Relaxed structures from a DFT study of C on Hf's site near the interface of amorphous HfO2 on amorphous SiO2

They can include metastable forms and reference structures, such as a clean host or a free molecule. Learned potentials proposed many of the starting structures, and made any amorphous part.

A periodic cell (CHf39O150Si35, charge -1, net moment 1 μB), relaxed in r2SCAN:
225
Lattice="11 0 0 0 11 0 0 0 24.3671" pbc="T T T"
O 7.025 3.778 0.037
Hf 8.041 7.374 0.104
O 5.253 9.896 0.141
Si 7.898 2.404 0.158
O 0.763 8.849 0.4
O 1.258 3.235 0.52
C 3.109 1.134 0.571
O 2.005 0.425 0.672
Hf 4.317 7.768 0.818
O 6.868 1.34 0.895
O 9.24 2.825 1.038
Hf 10.589 4.623 1.095
Hf 10.669 10.335 1.205
O 6.339 7.92 1.302
O 8.763 5.816 1.432
O 9.065 8.759 1.372
Hf 7.09 10.005 1.423
O 3.96 0.944 1.59
O 8.851 0.165 1.844
O 3.11 9.006 2.086
Hf 1.928 2.011 2.173
O 0.665 5.835 2.259
O 3.478 6.612 2.408
O 0.095 1.142 2.49
O 4.223 3.397 2.579
Hf 5.637 1.978 2.658
O 7.363 3.007 2.945
O 0.217 9.152 2.904
O 5.645 10.78 2.871
Hf 9.208 1.833 2.986
Hf 7.936 4.976 3.127
Hf 1.745 7.657 3.116
O 9.807 4.109 3.207
O 7.543 9.23 3.316
Hf 9.365 8.348 3.383
Hf 3.608 10.344 3.438
O 1.327 3.359 3.48
Hf 4.081 5.131 3.636
O 6.042 5.551 3.605
O 2.452 0.923 3.894
O 8.177 0.622 4.312
Hf 0.39 5.025 4.308
O 8.356 6.697 4.263
O 10.92 7.122 4.367
O 5.457 1.64 4.649
O 2.231 5.934 4.551
O 2.673 8.714 4.586
Hf 6.582 10.213 4.794
Hf 1.182 2.002 5.148
O 10.068 2.263 5.084
O 4.582 10.184 5.176
O 3.917 3.868 5.32
O 9.363 9.127 5.3
O 7.656 4.435 5.407
O 6.142 8.251 5.403
O 4.537 6.298 5.56
Hf 6.608 6.303 5.575
O 0.343 0.162 5.718
O 1.303 3.912 5.853
Hf 9.235 0.295 6.012
O 10.189 5.292 5.993
Hf 4.129 8.372 6.126
Hf 9.875 7.308 6.17
Hf 4.544 2.218 6.329
Hf 9.086 3.593 6.486
O 2.513 1.651 6.644
Hf 2.803 5.152 6.561
O 7.305 10.652 6.64
O 8.069 6.814 7.015
O 8.433 1.8 7.104
O 0.482 8.005 7.143
Hf 0.844 10.041 7.255
O 3.174 7.014 7.443
O 2.797 9.72 7.375
O 4.932 0.557 7.532
O 5.992 2.881 7.602
O 9.81 10.32 7.756
O 5.109 8.734 7.896
O 0.054 3.002 7.976
O 3.471 3.694 7.951
O 1.286 5.489 8.035
O 5.825 5.76 8.125
Hf 6.828 0.952 8.2
O 8.841 4.261 8.376
Hf 1.875 2.241 8.531
O 0.924 0.448 8.7
Hf 1.708 7.388 8.808
Hf 7.806 6.017 8.895
Hf 4.067 10.326 8.94
Hf 5.143 4.005 9.238
Hf 10.83 4.603 9.178
O 9.794 6.467 9.272
Hf 4.938 7.356 9.336
O 3.367 1.258 9.5
O 8.457 1.111 9.636
O 0.439 8.923 9.577
O 6.156 10.427 9.577
O 3.215 8.478 9.671
Hf 10.12 10.791 9.724
O 6.979 7.579 9.81
O 3.795 5.795 9.932
O 5.979 2.186 10.066
O 6.94 4.598 10.172
O 1.4 3.525 10.261
O 1.084 6.263 10.505
Hf 7.972 2.868 10.609
O 9.087 9.267 10.664
O 9.838 3.683 10.851
Hf 10.415 7.65 10.893
O 4.01 3.637 11.004
Hf 7.083 9.341 10.996
O 10.835 0.904 11.142
O 3.934 10.573 11.246
O 5.16 8.315 11.294
Hf 4.208 1.664 11.381
Hf 2.599 5.061 11.435
Hf 0.275 2.624 11.877
O 8.987 6.647 11.943
Si 4.202 9.291 12.19
O 7.333 10.878 12.189
O 2.371 1.885 12.316
O 7.847 2.413 12.478
O 0.361 7.904 12.578
O 5.413 1.56 12.916
O 1.025 4.352 12.965
O 3.492 5.905 12.982
O 7.271 8.222 13.022
O 2.932 8.688 12.983
Si 6.971 1.17 13.078
Si 8.407 7.072 13.365
O 5.209 9.736 13.415
Si 1.849 1.431 13.819
O 0.322 1.916 13.761
O 1.975 10.857 13.969
Si 0.071 7.618 14.13
O 7.719 5.885 14.213
Si 6.153 8.673 14.175
O 9.639 4.165 14.26
O 9.472 7.822 14.338
Si 2.319 9.351 14.347
Si 0.239 4.567 14.419
Si 4.315 6.037 14.358
O 5.35 7.305 14.419
O 7.339 0.915 14.63
O 5.069 4.611 14.589
O 0.431 6.148 14.653
O 2.797 2.176 14.873
O 0.996 8.653 14.94
Si 8.414 4.765 15.168
O 7.003 9.39 15.352
O 3.418 9.314 15.526
O 3.425 6.273 15.708
O 7.215 3.826 15.768
O 0.698 3.874 15.804
Si 7.619 10.862 15.803
Si 5.592 3.916 15.965
O 9.191 10.953 16.212
O 4.937 2.456 16.268
Si 3.381 2.007 16.37
O 9.181 5.422 16.427
O 3.063 0.518 16.875
O 0.287 1.438 16.882
Si 3.355 9.947 17.013
Si 0.877 2.956 17.121
O 6.871 0.276 17.171
O 5.024 4.83 17.199
Si 4.129 6.199 17.177
O 2.484 2.93 17.358
O 5.208 7.375 17.437
Si 9.947 0.696 17.452
O 4.771 9.87 17.687
O 2.348 9.079 17.922
Si 8.897 5.77 17.976
O 7.505 6.515 18.055
O 9.104 1.894 18.182
O 2.997 6.461 18.301
Si 6.147 10.359 18.273
O 0.144 3.506 18.465
O 10.072 6.709 18.53
Si 6.371 7.493 18.563
O 6.972 8.998 18.576
O 10.199 10.598 18.61
O 8.717 4.415 18.823
Si 2.557 7.88 19.008
Si 9.665 3.145 19.063
O 5.858 0.183 19.611
O 1.173 7.634 19.727
Si 10.627 7.305 19.924
O 5.862 7.047 20.031
O 3.647 8.368 20.108
Si 9.781 10.281 20.155
O 9.885 8.682 20.345
O 8.261 10.703 20.514
O 9.625 2.839 20.66
Si 6.88 0.48 20.818
O 7.128 2.068 20.812
O 10.737 0.165 21.101
O 10.431 6.186 21.08
Si 4.699 7.565 21.054
Si 8.307 2.826 21.612
O 3.899 6.317 21.684
O 7.816 4.32 21.948
O 5.42 8.524 22.143
O 6.195 0.03 22.204
Si 0.503 0.327 22.52
O 1.178 1.847 22.531
O 1.564 10.094 22.532
O 5.219 4.28 22.582
Si 10.696 6.567 22.647
O 1.071 7.413 22.626
O 2.63 4.193 22.788
Si 3.923 5.221 22.886
O 8.461 2.036 23.036
Si 6.7 4.681 23.075
Si 6.02 9.694 23.095
O 9.483 7.453 23.177
O 6.835 6.223 23.427
Si 1.642 8.719 23.424
Si 2.039 2.853 23.456
O 10.756 5.266 23.639
O 3.171 8.416 23.739
O 7.495 9.319 23.737
O 10.529 0.187 23.793
O 3.401 1.917 23.9
O 4.106 5.95 24.301

A periodic cell (CHf39O150Si35), relaxed in r2SCAN:
225
Lattice="11 0 0 0 11 0 0 0 24.3671" pbc="T T T"
Si 8.012 2.335 0.133
O 5.434 9.761 0.174
C 3.306 0.7 0.307
Hf 7.978 7.194 0.256
O 0.797 8.903 0.448
O 1.28 3.334 0.572
Hf 4.328 7.727 0.823
O 2.126 0.489 0.988
O 7.106 1.209 0.95
O 9.319 2.829 1.017
O 4.053 1.469 1.13
Hf 10.36 4.809 1.115
O 6.35 7.732 1.315
Hf 0.094 10.589 1.317
O 8.964 8.596 1.4
Hf 7.257 9.957 1.388
O 8.561 5.714 1.656
O 9.184 0.063 1.912
Hf 2.297 2.357 2.066
O 3.146 9.006 2.089
O 0.596 5.903 2.183
O 3.454 6.587 2.397
Hf 5.687 1.949 2.649
O 4.214 3.399 2.626
O 0.317 1.382 2.67
O 5.529 10.825 2.795
O 0.269 9.207 2.913
Hf 9.312 1.838 2.969
O 7.396 2.986 2.951
Hf 1.737 7.673 3.106
O 9.885 4.115 3.156
O 7.502 9.289 3.292
Hf 7.915 4.908 3.423
Hf 9.388 8.426 3.373
O 1.562 3.526 3.455
Hf 3.569 10.316 3.505
Hf 4.066 5.168 3.708
O 6.036 5.537 3.729
O 2.679 1.083 3.751
O 8.177 0.651 4.254
Hf 0.406 5.06 4.287
O 10.914 7.157 4.305
O 8.363 6.788 4.376
O 5.523 1.649 4.643
O 2.217 5.996 4.57
O 2.642 8.746 4.599
Hf 6.555 10.277 4.784
Hf 1.216 2.008 4.971
O 10.085 2.287 5.051
O 4.566 10.217 5.209
O 3.9 3.886 5.343
O 9.37 9.204 5.28
O 6.123 8.286 5.421
O 7.74 4.471 5.506
O 0.366 0.179 5.597
O 4.504 6.332 5.589
Hf 6.584 6.362 5.716
O 1.261 3.891 5.821
Hf 9.234 0.331 5.964
O 10.217 5.345 5.965
Hf 9.834 7.341 6.132
Hf 4.106 8.39 6.166
Hf 4.527 2.205 6.303
O 2.482 1.653 6.561
Hf 9.233 3.587 6.581
Hf 2.754 5.156 6.59
O 7.295 10.697 6.602
O 8.433 1.831 7.085
O 8.09 6.889 7.081
O 0.456 8.042 7.113
Hf 0.842 10.076 7.157
O 2.785 9.726 7.379
O 4.913 0.566 7.535
O 3.136 7.024 7.45
O 5.959 2.886 7.583
O 9.824 10.36 7.697
O 3.437 3.692 7.941
O 5.095 8.737 7.91
O 0.012 3.058 7.973
O 1.25 5.509 8.038
O 5.855 5.791 8.066
Hf 6.815 0.981 8.198
O 8.847 4.292 8.421
Hf 1.851 2.247 8.476
O 0.906 0.467 8.618
Hf 1.662 7.428 8.797
Hf 7.807 6.04 8.936
Hf 4.049 10.34 8.955
Hf 5.135 4.007 9.226
Hf 10.827 4.636 9.248
O 9.789 6.479 9.333
Hf 4.916 7.364 9.361
O 3.324 1.263 9.487
O 8.446 1.127 9.622
O 0.411 8.949 9.583
O 6.136 10.444 9.578
O 3.191 8.478 9.672
Hf 10.12 10.786 9.681
O 6.952 7.581 9.844
O 3.822 5.771 9.914
O 5.97 2.191 10.042
O 1.393 3.522 10.25
O 6.913 4.604 10.169
O 1.087 6.283 10.51
Hf 7.959 2.871 10.621
O 9.063 9.285 10.647
O 9.83 3.668 10.878
Hf 10.404 7.689 10.927
O 4.001 3.629 10.986
Hf 7.065 9.36 11.008
O 10.863 0.894 11.082
O 5.134 8.331 11.302
O 3.901 10.573 11.252
Hf 4.19 1.663 11.377
Hf 2.594 5.053 11.425
Hf 0.282 2.596 11.877
O 8.994 6.671 11.987
Si 4.179 9.299 12.21
O 7.32 10.889 12.199
O 2.372 1.887 12.328
O 7.826 2.417 12.488
O 0.356 7.976 12.596
O 5.394 1.565 12.91
O 1.006 4.35 12.944
O 3.492 5.884 12.965
O 7.256 8.235 13.036
O 2.936 8.672 13.029
Si 6.95 1.176 13.095
Si 8.405 7.106 13.404
O 5.193 9.75 13.427
Si 1.855 1.419 13.832
O 0.32 1.881 13.751
O 2.014 10.849 13.988
Si 0.062 7.661 14.143
Si 6.126 8.673 14.184
O 9.626 4.18 14.283
O 7.73 5.928 14.276
Si 4.303 6.024 14.348
Si 0.228 4.59 14.398
O 5.322 7.303 14.408
O 9.467 7.877 14.363
Si 2.333 9.344 14.395
O 7.31 0.911 14.649
O 5.071 4.608 14.592
O 0.411 6.172 14.617
O 2.792 2.167 14.89
O 0.996 8.666 14.979
Si 8.421 4.789 15.212
O 6.963 9.381 15.374
O 3.408 9.297 15.601
O 3.391 6.256 15.684
O 0.725 3.895 15.767
O 7.213 3.855 15.807
Si 7.566 10.855 15.83
Si 5.583 3.921 15.979
O 4.929 2.458 16.284
O 9.134 10.926 16.261
Si 3.376 1.997 16.388
O 9.216 5.421 16.478
O 0.256 1.461 16.831
O 3.047 0.509 16.904
Si 0.867 2.97 17.08
Si 3.301 9.933 17.088
O 6.775 0.263 17.178
O 4.99 4.835 17.201
Si 4.086 6.194 17.156
Si 9.943 0.702 17.44
O 2.466 2.925 17.362
O 5.153 7.386 17.403
O 4.679 9.854 17.844
Si 8.855 5.774 18.011
O 7.438 6.479 17.995
O 2.265 9.06 17.982
O 9.08 1.893 18.16
O 2.956 6.446 18.285
Si 6.103 10.34 18.31
O 0.116 3.532 18.413
Si 6.327 7.48 18.515
O 6.951 8.976 18.548
O 10.289 10.646 18.623
O 9.95 6.756 18.661
O 8.691 4.415 18.859
Si 9.654 3.144 19.024
Si 2.504 7.833 19.038
O 5.877 0.14 19.677
O 1.156 7.478 19.811
O 5.832 7.027 19.989
Si 10.582 7.334 20.023
O 3.592 8.316 20.143
Si 9.863 10.355 20.166
O 9.993 8.77 20.448
O 8.323 10.716 20.462
O 9.681 2.799 20.615
Si 6.935 0.435 20.843
O 7.159 2.026 20.863
Si 4.687 7.52 21.036
O 10.758 0.279 21.138
O 10.256 6.275 21.231
Si 8.393 2.755 21.598
O 3.919 6.261 21.684
O 7.936 4.255 21.941
O 5.425 8.459 22.135
O 6.367 10.92 22.258
Si 0.549 0.371 22.549
O 5.299 4.234 22.53
O 1.442 9.99 22.497
O 1.197 1.93 22.614
Si 10.884 6.146 22.707
O 2.766 4.119 22.839
O 1.043 7.247 22.807
Si 4.017 5.171 22.883
O 8.595 1.967 23.02
Si 6.78 4.596 23.024
O 0.232 4.548 23.065
Si 6.132 9.556 23.083
Si 1.412 3.39 23.286
O 6.943 6.148 23.331
Si 1.621 8.668 23.453
O 3.542 0.419 23.55
O 3.161 8.378 23.744
O 7.605 9.073 23.686
O 10.659 0.278 23.883
O 9.861 6.286 23.982
O 7.06 3.649 24.341
O 4.21 5.915 24.291

A periodic cell (CHf39O150Si35), relaxed in r2SCAN:
225
Lattice="11 0 0 0 11 0 0 0 24.3671" pbc="T T T"
O 2.408 0.534 0.149
Si 7.891 2.792 0.104
O 5.339 9.83 0.091
Hf 7.933 7.2 0.214
O 0.641 8.954 0.287
O 1.177 3.269 0.557
O 6.673 1.979 0.782
Hf 4.229 7.84 0.818
O 9.227 2.984 1.042
Hf 10.425 10.273 1.135
Hf 10.336 4.893 1.183
O 6.284 7.745 1.254
O 8.961 8.72 1.298
Hf 7.061 9.867 1.443
O 8.587 0.252 1.652
O 8.715 6.089 1.921
Hf 1.839 1.959 2.034
O 3.758 1.281 2.095
O 3.06 9.167 2.09
O 0.036 1.022 2.19
O 0.686 5.832 2.185
O 3.486 6.769 2.444
O 4.582 3.775 2.523
Hf 5.602 2.111 2.588
O 5.726 10.798 2.746
O 0.084 9.104 2.807
Hf 9.176 1.831 2.93
O 7.466 2.988 3.126
O 9.887 4.139 3.152
Hf 1.733 7.759 3.213
Hf 9.319 8.164 3.341
O 7.498 9.084 3.292
Hf 3.639 10.562 3.345
O 1.405 3.23 3.419
Hf 7.947 4.917 3.559
Hf 4.183 5.304 3.688
O 2.102 0.743 3.829
O 6.141 5.72 3.812
O 8.245 0.517 4.221
Hf 0.477 4.981 4.281
O 10.939 7.065 4.306
O 2.258 5.942 4.529
O 5.403 1.628 4.612
O 8.394 6.721 4.577
O 2.567 8.72 4.683
Hf 6.574 10.196 4.741
O 10.09 2.233 4.985
O 4.576 10.179 5.073
Hf 1.188 1.939 5.152
O 9.404 9.084 5.234
O 4.01 3.943 5.319
O 6.147 8.287 5.495
O 7.716 4.442 5.582
O 4.502 6.391 5.619
O 0.331 0.152 5.799
O 1.374 3.894 5.796
Hf 6.587 6.376 5.842
Hf 9.245 0.218 5.964
O 10.252 5.255 5.95
Hf 4.085 8.441 6.139
Hf 9.867 7.277 6.157
Hf 4.575 2.249 6.311
O 2.555 1.654 6.62
Hf 9.233 3.536 6.594
Hf 2.83 5.17 6.564
O 7.286 10.659 6.573
O 8.484 1.754 7.069
O 0.503 7.969 7.136
O 8.142 6.888 7.163
Hf 0.817 9.999 7.313
O 2.792 9.757 7.398
O 4.941 0.563 7.521
O 3.184 7.025 7.487
O 6.03 2.869 7.609
O 9.767 10.272 7.755
O 0.046 3.033 7.911
O 3.498 3.699 7.934
O 5.1 8.754 7.914
O 1.302 5.463 8.046
O 5.898 5.784 8.056
Hf 6.841 0.94 8.168
O 8.865 4.262 8.425
Hf 1.889 2.235 8.506
O 0.874 0.488 8.698
Hf 1.705 7.37 8.815
Hf 4.078 10.332 8.948
Hf 7.849 6.031 8.989
Hf 5.159 3.991 9.236
Hf 10.853 4.602 9.219
O 9.838 6.449 9.33
Hf 4.925 7.363 9.34
O 3.353 1.257 9.489
O 0.442 8.938 9.55
O 8.454 1.135 9.626
O 6.173 10.442 9.574
O 3.207 8.476 9.685
Hf 10.084 10.813 9.718
O 6.96 7.579 9.844
O 3.839 5.768 9.919
O 5.974 2.185 10.075
O 1.398 3.49 10.241
O 6.927 4.597 10.192
O 1.11 6.257 10.524
Hf 7.961 2.863 10.638
O 9.079 9.275 10.662
O 9.843 3.655 10.869
Hf 10.43 7.688 10.905
O 4.005 3.619 10.983
Hf 7.073 9.351 11.007
O 10.806 0.867 11.176
O 3.926 10.573 11.25
O 5.148 8.325 11.295
Hf 4.213 1.655 11.382
Hf 2.61 5.044 11.428
Hf 0.286 2.588 11.885
O 8.992 6.669 11.934
Si 4.187 9.289 12.199
O 7.32 10.883 12.205
O 2.375 1.878 12.319
O 7.831 2.41 12.508
O 0.363 7.953 12.583
O 5.395 1.561 12.929
O 1.02 4.346 12.945
O 3.511 5.886 12.955
O 7.255 8.221 13.022
O 2.931 8.672 13.007
Si 6.952 1.167 13.105
Si 8.404 7.083 13.358
O 5.194 9.729 13.428
Si 1.869 1.422 13.83
O 0.34 1.903 13.772
O 2.017 10.851 13.987
Si 0.062 7.645 14.129
O 7.722 5.888 14.199
Si 6.133 8.656 14.178
O 9.642 4.17 14.29
Si 4.312 6.012 14.342
O 9.463 7.841 14.332
Si 0.244 4.583 14.4
O 5.337 7.285 14.423
Si 2.327 9.34 14.373
O 5.071 4.591 14.587
O 0.425 6.165 14.618
O 7.295 0.9 14.662
O 2.818 2.169 14.88
O 0.983 8.669 14.956
Si 8.415 4.791 15.18
O 6.975 9.361 15.367
O 3.404 9.277 15.576
O 3.377 6.237 15.663
O 0.742 3.906 15.778
O 7.217 3.861 15.802
Si 7.573 10.834 15.825
Si 5.585 3.91 15.975
O 9.15 10.922 16.218
O 4.948 2.439 16.286
Si 3.392 1.981 16.379
O 9.179 5.495 16.428
O 0.278 1.458 16.803
O 3.045 0.492 16.88
Si 0.889 2.963 17.075
Si 4.048 6.167 17.144
Si 3.294 9.914 17.06
O 6.807 0.219 17.195
O 4.968 4.819 17.191
Si 9.966 0.69 17.395
O 2.486 2.909 17.359
O 5.091 7.373 17.422
O 4.67 9.845 17.819
O 2.246 9.039 17.94
Si 8.803 5.785 17.969
O 7.356 6.427 17.997
O 9.109 1.865 18.144
O 2.896 6.407 18.256
Si 6.091 10.312 18.312
O 0.138 3.51 18.414
Si 6.27 7.448 18.529
O 9.854 6.795 18.645
O 6.911 8.935 18.574
O 10.313 10.606 18.553
O 8.691 4.393 18.76
Si 9.659 3.139 18.99
Si 2.448 7.805 18.992
O 5.837 0.126 19.669
O 1.087 7.465 19.749
O 5.767 6.999 20.003
Si 10.517 7.351 19.999
O 3.517 8.287 20.113
Si 9.843 10.371 20.089
O 8.307 10.761 20.336
O 9.97 8.801 20.443
O 9.62 2.859 20.593
Si 6.934 0.462 20.79
O 7.109 2.058 20.801
O 10.715 0.335 21.046
Si 4.619 7.53 21.027
O 10.185 6.301 21.213
Si 8.279 2.908 21.507
O 7.79 4.435 21.64
O 3.864 6.277 21.714
O 5.317 8.561 22.067
O 6.453 10.927 22.228
O 1.445 10.116 22.433
Si 0.441 0.436 22.48
O 1.129 1.981 22.563
O 5.344 4.372 22.655
Si 10.845 6.194 22.679
O 0.992 7.32 22.701
Si 6.833 4.951 22.828
O 4.003 0.937 22.883
O 2.793 4.09 22.925
Si 3.984 5.219 22.944
O 8.439 2.301 23.011
O 0.261 4.623 23.022
O 6.967 6.529 22.989
Si 6.117 9.573 23.032
Si 1.369 3.426 23.296
Si 1.543 8.742 23.355
C 3.237 0.708 23.702
O 3.07 8.495 23.721
O 7.546 9.071 23.688
O 10.511 0.272 23.771
O 9.826 6.329 23.97
O 7.437 4.373 24.254
O 4.13 6.038 24.311

A periodic cell (CHf39O150Si35, charge +1, net moment 1 μB), relaxed in r2SCAN:
225
Lattice="11 0 0 0 11 0 0 0 24.3671" pbc="T T T"
Si 8.003 2.329 0.126
Hf 7.959 7.204 0.231
O 5.425 9.768 0.174
C 3.279 0.712 0.327
O 0.796 8.9 0.468
O 1.279 3.331 0.612
Hf 4.316 7.723 0.821
O 2.099 0.511 1.01
O 7.102 1.202 0.955
O 9.31 2.828 1.015
Hf 10.332 4.806 1.079
O 4.025 1.482 1.156
O 6.339 7.74 1.314
Hf 0.091 10.588 1.322
O 8.949 8.593 1.401
Hf 7.242 9.953 1.378
O 8.541 5.704 1.628
O 9.184 0.061 1.932
Hf 2.283 2.367 2.104
O 3.13 9.006 2.091
O 0.571 5.873 2.2
O 3.421 6.585 2.411
Hf 5.672 1.952 2.638
O 4.182 3.403 2.644
O 0.31 1.39 2.719
O 5.517 10.829 2.798
O 7.377 2.987 2.947
O 0.258 9.213 2.928
Hf 9.29 1.836 2.973
Hf 1.725 7.689 3.113
O 9.857 4.103 3.158
O 7.488 9.297 3.292
Hf 7.885 4.918 3.384
Hf 9.366 8.435 3.368
Hf 3.576 10.305 3.504
O 1.565 3.498 3.583
Hf 4.048 5.174 3.712
O 6.012 5.553 3.722
O 2.657 1.049 3.76
O 8.163 0.655 4.271
Hf 0.36 5.075 4.252
O 10.909 7.164 4.303
O 8.356 6.781 4.354
O 5.509 1.662 4.635
O 2.195 5.962 4.613
O 2.66 8.727 4.602
Hf 6.549 10.29 4.782
Hf 1.178 1.891 4.978
O 10.078 2.266 5.063
O 4.559 10.236 5.224
O 9.338 9.188 5.292
O 3.879 3.9 5.36
O 6.118 8.298 5.424
O 7.702 4.477 5.481
O 0.347 0.112 5.617
O 4.495 6.35 5.597
Hf 6.586 6.372 5.706
O 1.263 3.852 5.866
O 10.217 5.325 5.935
Hf 9.215 0.31 5.986
Hf 9.845 7.345 6.128
Hf 4.12 8.42 6.182
Hf 4.529 2.206 6.302
Hf 9.174 3.588 6.537
O 2.485 1.634 6.552
Hf 2.825 5.22 6.616
O 7.279 10.706 6.608
O 8.447 1.825 7.111
O 8.101 6.877 7.062
O 0.469 8.04 7.107
Hf 0.82 10.072 7.23
O 2.769 9.722 7.42
O 4.908 0.58 7.549
O 3.212 7.04 7.512
O 5.968 2.89 7.578
O 0.106 3.159 7.749
O 9.797 10.344 7.722
O 3.454 3.701 7.94
O 5.113 8.767 7.922
O 1.274 5.549 7.988
O 5.869 5.793 8.054
Hf 6.809 0.988 8.213
O 8.896 4.3 8.389
Hf 1.903 2.248 8.481
O 0.841 0.543 8.629
Hf 1.683 7.454 8.806
Hf 7.818 6.046 8.928
Hf 4.075 10.336 8.981
Hf 5.149 4.009 9.235
Hf 10.848 4.674 9.199
O 9.81 6.494 9.302
Hf 4.927 7.365 9.354
O 3.328 1.26 9.491
O 8.45 1.143 9.633
O 0.427 8.974 9.56
O 6.153 10.458 9.591
O 3.207 8.482 9.699
Hf 10.089 10.809 9.711
O 6.968 7.588 9.825
O 3.849 5.766 9.923
O 5.976 2.201 10.047
O 1.379 3.508 10.185
O 6.938 4.606 10.153
O 1.092 6.268 10.47
Hf 7.968 2.877 10.642
O 9.071 9.283 10.659
O 9.85 3.668 10.819
Hf 10.407 7.694 10.918
O 3.994 3.623 10.981
Hf 7.071 9.358 11.029
O 10.843 0.881 11.127
O 5.151 8.331 11.293
O 3.922 10.578 11.252
Hf 4.201 1.663 11.398
Hf 2.607 5.056 11.435
Hf 0.288 2.601 11.866
O 8.995 6.67 11.951
Si 4.194 9.296 12.208
O 7.345 10.905 12.191
O 2.37 1.893 12.314
O 7.845 2.429 12.505
O 0.384 7.93 12.572
O 5.416 1.573 12.913
O 1.017 4.357 12.921
O 3.505 5.89 12.957
O 7.271 8.233 13.027
O 2.947 8.677 13.018
Si 6.973 1.179 13.107
Si 8.415 7.093 13.382
O 5.22 9.747 13.413
O 0.325 1.905 13.742
Si 1.855 1.424 13.827
O 2.008 10.853 13.962
Si 0.085 7.641 14.128
O 7.737 5.917 14.248
Si 6.144 8.67 14.185
O 9.64 4.188 14.265
Si 4.316 6.024 14.348
O 9.488 7.856 14.33
Si 0.242 4.582 14.393
O 5.335 7.303 14.399
Si 2.337 9.352 14.383
O 5.079 4.606 14.581
O 0.444 6.161 14.616
O 7.329 0.902 14.654
O 2.805 2.164 14.876
O 0.999 8.669 14.953
Si 8.429 4.788 15.2
O 6.984 9.374 15.37
O 3.413 9.305 15.583
O 3.4 6.258 15.678
O 0.731 3.879 15.759
O 7.222 3.853 15.791
Si 7.587 10.846 15.838
Si 5.592 3.917 15.97
O 4.941 2.452 16.268
O 9.155 10.916 16.264
Si 3.387 1.994 16.38
O 9.219 5.429 16.463
O 0.271 1.45 16.837
O 3.053 0.508 16.892
Si 0.878 2.962 17.081
Si 3.308 9.932 17.077
O 6.795 0.253 17.183
O 4.995 4.829 17.19
Si 4.089 6.187 17.155
Si 9.959 0.691 17.448
O 2.479 2.926 17.351
O 5.155 7.378 17.409
O 4.69 9.851 17.821
Si 8.86 5.772 18.002
O 7.441 6.472 17.994
O 2.273 9.054 17.967
O 9.095 1.881 18.167
O 2.954 6.438 18.278
Si 6.109 10.331 18.308
O 0.127 3.527 18.411
Si 6.331 7.47 18.521
O 6.951 8.967 18.556
O 10.294 10.633 18.633
O 9.955 6.75 18.659
O 8.699 4.408 18.842
Si 9.664 3.141 19.021
Si 2.508 7.829 19.026
O 5.871 0.133 19.672
O 1.161 7.486 19.808
O 5.836 7.015 19.996
Si 10.589 7.328 20.019
O 3.597 8.311 20.131
Si 9.857 10.343 20.173
O 9.992 8.758 20.461
O 8.317 10.703 20.469
O 9.681 2.81 20.619
Si 6.929 0.431 20.836
O 7.159 2.021 20.855
Si 4.685 7.515 21.032
O 10.743 0.277 21.151
O 10.278 6.258 21.229
Si 8.387 2.755 21.59
O 3.911 6.264 21.693
O 7.916 4.25 21.945
O 5.413 8.457 22.138
O 6.353 10.927 22.255
O 5.271 4.222 22.545
O 1.429 9.997 22.518
Si 0.526 0.372 22.56
O 1.171 1.934 22.647
Si 10.878 6.156 22.714
O 1.042 7.248 22.824
O 2.735 4.132 22.854
Si 3.998 5.173 22.889
O 8.59 1.967 23.017
Si 6.757 4.582 23.025
O 0.207 4.556 23.143
Si 6.115 9.564 23.075
Si 1.397 3.389 23.318
O 6.917 6.134 23.34
Si 1.614 8.672 23.463
O 3.522 0.425 23.575
O 7.591 9.079 23.683
O 3.156 8.388 23.752
O 10.638 0.27 23.897
O 9.842 6.313 23.977
O 7.043 3.637 24.345
O 4.19 5.913 24.303
